DFT results

| crystal | symmetry | theory | average distance from Ca to its 6 nearest neighbors [angstrom] |
|---|---|---|---|
| monoclinic Ca2Sn3O8 | #12 | DFT-r2SCAN | 2.403 |
| orthorhombic CaMg2CdO4 | #65 | DFT-r2SCAN | 2.259 |
| Ba3CaSbTe2Cl | Immm | DFT-HSE06 | 3.354 |
| orthorhombic BaCa5HfO8 | #71 | DFT-HSE06 | 2.438 |